| crystal | space group | method | computed band gap [eV] |
|---|---|---|---|
| BaPtSbGe2 | Fmm2 | WC | 0.0 |